Calculated properties

- O-vacancy complex with 2 N in place of 2 neighboring O, near the interface between amorphous SiO$_{2}$ and the amorphous InGaZnO$_{4}$ beneath it, 0.3 Å into the a-SiO$_{2}$ from interface 1: TASK (remark: one site in one model; one charge is only metastable; the defect moves or rebonds away from this site; includes a wider rearrangement of the stack; the same calculation in HSE06 missed its lab check) Fermi level above the amorphous InGaZnO$_{4}$ VBM at which charge states +1 and 0 have equal formation energy -0.08 eV, Fermi level above the amorphous InGaZnO$_{4}$ VBM at which charge states 0 and -1 have equal formation energy 4.47 eV, Fermi level above the amorphous InGaZnO$_{4}$ VBM at which charge states 0 and -2 have equal formation energy 3.08 eV
- Ga-site Fe near the a-HfO$_{2}$/a-InGaZnO$_{4}$ interface, 2.9 Å into the a-InGaZnO$_{4}$ from interface 1: HSE06 (remark: one site in one model) Fermi level above the amorphous InGaZnO$_{4}$ VBM at which charge states +1 and 0 have equal formation energy 1.28 eV
- substitutional carbon (C_O) with additional hydrogen near the a-Al$_{2}$O$_{3}$/a-InGaZnO$_{4}$ heterointerface, 1.2 Å into the a-InGaZnO$_{4}$ from interface 1: HSE06 (remark: one site in one model; one charge is only metastable; the glass itself may hold the carrier; its depth differs with its charge; this method missed its lab check) Fermi level above the amorphous InGaZnO$_{4}$ VBM at which charge states 0 and -1 have equal formation energy 2.72 eV